DFT results

formula; symmetry; functional; calculated band gap [eV]
MgCuZnCdSe4; I-4; HISS; 0.00